[HSE06 hybrid DFT] rhombohedral BaTiO3 [R3m], interstitial Cl, with the pure elements as reservoirs (remark: a lower state may be missing; the guest may have taken a host atom's site; not checked against measurements): defect formation energy with EF halfway between the VBM and CBM = 3.64 eV, q minimizing the formation energy E_f(q) at EF = Eg/2 above the VBM = 1 e, formation energy (charge +1, Fermi level at VBM) = 1.50 eV, formation energy (charge -1, Fermi level at VBM) = 7.13 eV
[binary-encounter-Bethe (BEB) theory on Hartree-Fock orbitals with an ωB97M-V threshold] gaseous TaF3Cl, name: chlorotrifluorotantalum (remark: not checked against measurements; Hartree-Fock's electronic state may differ from DFT's): ⟨σ_ion v⟩ for Maxwellian electrons at kT_e = 2 eV = 1.4e-16 m³/s, ⟨σ_ion v⟩ for Maxwellian electrons at kT_e = 3 eV = 1.1e-15 m³/s, ⟨σ_ion v⟩ for Maxwellian electrons at kT_e = 5 eV = 7.8e-15 m³/s, ⟨σ_ion v⟩ for Maxwellian electrons at kT_e = 10 eV = 4.8e-14 m³/s
[HSE06 hybrid DFT] an adatom of Ga on free-standing monolayer GaSe (remark: not checked against measurements): formation energy in the neutral charge state (μ_Ga from bulk Ga) = 2.06 eV, formation energy in charge state 0 with the chemical potentials at the Ga-rich limit = 2.06 eV, formation energy in charge state 0 with the chemical potentials at the Se-rich limit = 3.48 eV
[a mean-field microkinetic model on optB88-vdW//rev-vdW-DF2 (worse than guessing on published processes)] thermal ALD of CoSi with Co(iPr-dad)2 precursor followed by Si2H6 co-reactant on CoSi(100) (Co/Si termination), doses: 10 Pa for 2 s then 100 Pa for 10 s, with 5 s purges, iPr-dad: 1,4-diisopropyl-1,4-diazabutadiene (remark: this model missed its lab check; growth from the precursor alone may be false; the model has no sink for the precursor's carbon, so any that stays limits growth; no growth of CoSi, with solid SiC favoured; that may be false, as this functional puts deposition too far uphill): net growth per cycle of cobalt at a deposition temperature of 200 °C = 0.00 atoms/nm², net growth per cycle of silicon at a deposition temperature of 200 °C = 0.00 atoms/nm², net growth per cycle of cobalt at a deposition temperature of 300 °C = 0.00 atoms/nm², net growth per cycle of silicon at a deposition temperature of 300 °C = 0.0089 atoms/nm², net growth per cycle of cobalt at a deposition temperature of 400 °C = 0.047 atoms/nm², net growth per cycle of silicon at a deposition temperature of 400 °C = 0.094 atoms/nm²
[PW6B95-D3(BJ)//ωB97X-D3(BJ)] gas-phase reaction MoOF4 + Si(NH2)4 → MoO(NHSi(NH2)3)F3 + HF, second reactant: a molecular model of an amino group; surface modeled: silicon nitride (remark: not checked against measurements; part of the path wasn't followed, so the barrier may be higher): enthalpy barrier at 298 K with respect to the free reactants on the singlet potential energy surface = 19.3 kJ mol⁻¹
[r2SCAN-D4//ωB97X-D3(BJ)] the gas-phase ion-pair formation e⁻ + CuCp(NMe3) → CuCp⁻ + NMe3⁺ + e⁻ (remark: not checked against measurements; a structure keeps a stray imaginary mode): thermochemical threshold at 0 K = 8.20 eV
[rev-vdW-DF2] CCHCHCHC(C)CHC(ads) on Ru(0001): q_ads (Bader) = -1.46 e, work function change upon adsorption at one adsorbate per 1.02 nm² = -0.64 eV, largest harmonic frequency of the adsorbed species = 3061 cm⁻¹
[ωB97M-V//ωB97X-D3(BJ)] gas-phase electron-impact dissociative ionization e + GeF3(OH) → GeF3⁺ + OH + 2e (remark: not checked against measurements): thermochemical threshold at 0 K = 14.46 eV
[RPBE//rev-vdW-DF2] dissociation of adsorbed SiFI3 into adsorbed SiI3 and an adsorbed F atom on Si-terminated IrSi(011) (axes b < a < c) (remark: not checked against measurements): ΔEr (each adsorbed species calculated separately) = -1.56 eV
[r2SCAN on r2SCAN+rVV10 geometries] clean AlN(10-10) surface, reacted H2O (split into OH (on Al) and H (on N)), adsorbate coverage of 1.08 per nm² (remark: other products may be lower): adsorption-induced vacuum level shift ΔE_vac (relative to the surface without adsorbate) = 0.32 eV
[r2SCAN meta-GGA] amorphous InGaZnO4, O atom (bonded to 2 Ga and 1 Zn; 3.17 Å from the defect) at interstitial H (charge -1; as a hydroxyl; nearest metals Zn at 2.4 Å, Ga at 2.5 Å, Ga at 2.7 Å, Zn at 2.9 Å and Zn at 2.9 Å) (remark: such values missed their lab check; a learned potential made the glass; it may ionize in a larger cell; metals trap two of the electrons, and in HSE06 such forms are almost never as stable as charge +1): nuclear quadrupole coupling constant C_Q of ¹⁷O = -4.10 MHz, asymmetry parameter η of the electric field gradient tensor = 0.61
[r2SCAN+rVV10] one Mo atom on free-standing intact monolayer h-BN under 4% biaxial tension, adsorption site, 72-atom periodic sheet: highest occupied level relative to vacuum on the atom side = -4.26 eV, E_LUMO vs. vacuum level on the side with the atom = -1.53 eV